Simulation summary

PoO<sub>2</sub> (polonium(IV) oxide) (space group No. 225) / r2SCAN / density 9.87 g/cm³ / energy above competing phases 73 meV/atom / cohesive energy 3.63 eV/atom; vs measured: density = 8.96 g/cm³
Fe<sub>7</sub>Ni<sub>5</sub> (space group No. 123), double counting: fixed, bands: r2scan, kelvin: 600 / r2SCAN+DMFT at 600 K with a fixed double counting, paramagnetic / paramagnet's gap by DMFT 0.0 eV / paramagnet's largest lasting local moment along one axis by DMFT 2.00 μB / largest instantaneous local moment along one axis by DMFT 2.47 μB